| Crystal | Case | Functional | Ti-Br bond distance (bond that forms during the reaction) [Å] | Bond order (Mayer) of the Ti–Br bond formed on going from reactants to products |
|---|---|---|---|---|
| the reactant complex of the gas-phase ligand exchange WBr5 + TiCl4 → WBr4Cl + TiBrCl3 | doublet | ωB97X-D3(BJ) | 3.85 | 0.02 |